Q: What does r2SCAN+rVV10 give for InSn5Se6 in C2/m, #12?
A: The real part of the dielectric function at 633 nm is 16 and the imaginary part of the dielectric constant at a wavelength of 633 nm is 31.